Co₃NiAg₂Sb₈ (Cm) was studied in HSE (remark: doubtful: the reference from which the result counts may be unsound), where its excess enthalpy over a mechanical mixture of R3̄m Co₂AgSb₄ and R3̄m Ni₂AgSb₄ equals 23.73 meV per atom.